YRuP (space group P-62m) was studied in PBEsol+DMFT, where its largest lasting moment of a d shell in the paramagnet equals 0.085 μB, its largest instantaneous moment of a d shell equals 1.462 μB and its mass enhancement of the quasiparticles equals 1.121.

Within MACE-MPA-0 (machine-learned potential), Bi$_{2}$O$_{2}$Te (space group I4/mmm) ((001)-plane biaxial strain: +0.8%) is found to have a volume of 20.7 Å³ per atom.

Ca$_{2}$La$_{4}$Sn$_{2}$ON (space group I4/mmm) was studied in WC, where its formation energy equals -1.41 eV per atom.

α-MgSO$_{4}$ was studied in HSE06 (remark: doubtful: it includes the strain energy of another functional's geometry), where its formation energy equals -2.11 eV per atom. As measured, it has a formation enthalpy of -1284.9 kJ/mol (298 K).